Calculated properties

Task: estimate the ωB97X-D3(BJ) result for gaseous ClCO (name: chloroformyl radical).
Answer: harmonic vibrational wavenumber (mode 1 of 3, in increasing order) 390 1/cm, harmonic vibrational wavenumber (mode 2 of 3, in increasing order) 623 1/cm and harmonic vibrational wavenumber (mode 3 of 3, in increasing order) 1965 1/cm

Task: estimate the RPBE result for C on S's site in 2H-WS2 (P63/mmc) (2H polytype, at the measured lattice, charge 0, C3v symmetry, local vibrational mode: the 2nd highest of 2).
Answer: harm. freq. 632 1/cm

Task: estimate the RPBE at r²SCAN's lattice result for Sn on Ga's site next to interstitial H in wurtzite GaN (P63mc) (charge 0, Cs symmetry, local vibrational mode: the 3rd highest of 3).
Answer: harmonic frequency calculated in the 72-atom host supercell with one k-point 1154 1/cm

Q: What does PBEsol give for the band of the Si-H stretch of SiH bonded to two Cl and Ge (one mode per cell) at the reacting site after the step SiH2Cl2(g) → SiHCl2* + H* (at the two atoms of one dimer (bare Ge and bare Ge)) on clean Si(001)-2×1 (2.4 nm² cell) (remark: the product may have lower forms)?
A: The harm. freq. is 2137 1/cm.

Task: estimate the ωB97X-D3(BJ) result for gaseous TaHCl2 (name: dichlorohydridotantalum).
Answer: harmonic vibrational wavenumber (mode 1 of 6, in increasing order) 80 1/cm, harmonic vibrational wavenumber (mode 2 of 6, in increasing order) 167 1/cm, harmonic vibrational wavenumber (mode 3 of 6, in increasing order) 394 1/cm, harmonic vibrational wavenumber (mode 4 of 6, in increasing order) 395 1/cm, harmonic vibrational wavenumber (mode 5 of 6, in increasing order) 522 1/cm and harmonic vibrational wavenumber (mode 6 of 6, in increasing order) 1904 1/cm

Task: estimate the ωB97X-D3(BJ) result for gaseous LuH3 (name: lutetium trihydride).
Answer: harmonic vibrational wavenumber (mode 1 of 6, in increasing order) 149 1/cm, harmonic vibrational wavenumber (mode 2 of 6, in increasing order) 567 1/cm, harmonic vibrational wavenumber (mode 3 of 6, in increasing order) 567 1/cm, harmonic vibrational wavenumber (mode 4 of 6, in increasing order) 1507 1/cm, harmonic vibrational wavenumber (mode 5 of 6, in increasing order) 1508 1/cm and harmonic vibrational wavenumber (mode 6 of 6, in increasing order) 1578 1/cm

Task: estimate the ωB97X-D3(BJ) result for gaseous VOF2⁺ (singlet, cation of: difluorooxovanadium).
Answer: harmonic vibrational wavenumber (mode 1 of 6, in increasing order) 172 1/cm, harmonic vibrational wavenumber (mode 2 of 6, in increasing order) 277 1/cm, harmonic vibrational wavenumber (mode 3 of 6, in increasing order) 341 1/cm, harmonic vibrational wavenumber (mode 4 of 6, in increasing order) 844 1/cm, harmonic vibrational wavenumber (mode 5 of 6, in increasing order) 926 1/cm and harmonic vibrational wavenumber (mode 6 of 6, in increasing order) 1248 1/cm

Task: estimate the PBEsol at r²SCAN's lattice result for the Si-Si pair (Si_As–Si_Ga) in GaAs (charge 0, C3v symmetry, local vibrational mode: the highest of 4, shared by the defect's Si and Si).
Answer: harmonic frequency calculated in the 64-atom host supercell with one k-point 448 1/cm

Q: What does r²SCAN+rVV10 give for a loss peak (mostly the O-H stretch of hydrogen-bonded OH bonded to Si; the lower in wavenumber of 2 such) in the infrared difference spectrum (after less before, reacting groups only, field normal to the surface, 20 cm-1 line width) of the step O-H* + HfCl4 → O-HfCl3* + HCl on a-SiO2 with 4.1 surface OH sites per nm² (slab model with a cell area of 1.5 nm²) (remark: such values missed their lab check in r2SCAN+rVV10; one small patch, and a learned potential made the glass; the product may have lower forms)?
A: The harm. freq. is 3514 1/cm.

Q: What does rev-vdW-DF2 give for the band of the Hf-Cl stretch of Cl bonded to Hf and Ru (2 modes per cell) at the reacting site after the step HfCl4 → HfCl3* + Cl* on Ru(0001) with no preadsorbed species (slab model with a cell area of 1.0 nm²) (remark: such values missed their lab check in r2SCAN+rVV10; the product may have lower forms)?
A: The harmonic band position averaged over modes with intensities as weights is 304 1/cm.

Q: What does ωB97X-D3(BJ) give for gaseous Si(O)H2⁻ (doublet, anion of: dihydridooxosilicon)?
A: The harmonic vibrational wavenumber (mode 1 of 6, in increasing order) is 702 1/cm, the harmonic vibrational wavenumber (mode 2 of 6, in increasing order) is 741 1/cm, the harmonic vibrational wavenumber (mode 3 of 6, in increasing order) is 950 1/cm, the harmonic vibrational wavenumber (mode 4 of 6, in increasing order) is 1076 1/cm, the harmonic vibrational wavenumber (mode 5 of 6, in increasing order) is 1933 1/cm and the harmonic vibrational wavenumber (mode 6 of 6, in increasing order) is 1943 1/cm.

Q: What does r²SCAN give for the Sn-N pair (Sn_Hf–N_i) in monoclinic HfO2 (charge +1, C1 symmetry, local vibrational mode: the only one) (remark: its lab check passed, but had no case like this)?
A: The harm. freq. is 886 1/cm, the harmonic vibrational frequency with the defect's ¹⁴N replaced by ¹⁵N is 871 1/cm and the ω_harm (¹⁶O→¹⁸O, one O at 1.45 Å from defect N) is 870 1/cm.

Q: What does r²SCAN give for a native N interstitial (N_i) in beta-Si3N4 (charge +1, C1 symmetry, local vibrational mode: the highest of 2, mainly a stretch of N-N) (remark: the structure may be metastable in r2SCAN)?
A: The harm. freq. is 1648 1/cm, the harmonic vibrational frequency with the defect's ¹⁴N replaced by ¹⁵N is 1620 1/cm and the harmonic vibrational wavenumber after ¹⁴N → ¹⁵N isotopic substitution of one N atom 1.25 Å from the defect's N is 1621 1/cm.

Q: What does RPBE at r²SCAN's lattice give for the F-H pair (F_O–H_i) in beta-Ga2O3 (charge 0, at a 3-fold site of O, C1 symmetry, local vibrational mode: the 3rd highest of 3, a bend or wag of H across its bonds to Ga and Ga)?
A: The harm. freq. is 988 1/cm.

Task: estimate the r²SCAN+rVV10 result for the band of the antisymmetric deformation of CH3 bonded to O (6 modes per cell) at the reacting site after the step O-H* + Hf(OMe)4 → O-Hf(OMe)3* + MeOH on α-Al2O3(0001) (hydroxylated, bridging OH: 15.3 nm⁻²) (slab model with a cell area of 1.4 nm²) (remark: such values missed their lab check in r2SCAN+rVV10; the product may have lower forms).
Answer: harmonic band position averaged over modes with intensities as weights 1486 1/cm and harmonic frequency with H replaced by D 1073 1/cm

Task: estimate the r²SCAN+rVV10 result for the band of the bend of OH bonded to Hf and In (the lower in wavenumber of 2 such; one mode per cell) at the reacting site after the step O-H* + HfCl4 → O-HfCl3* + HCl on hydroxylated (111) facet of bixbyite-structured In2O3 with 3.4 bridged OH groups/nm² (slab model with a cell area of 1.8 nm²) (remark: such values missed their lab check in r2SCAN+rVV10; the product may have lower forms).
Answer: harm. freq. 517 1/cm and harmonic frequency with H replaced by D 446 1/cm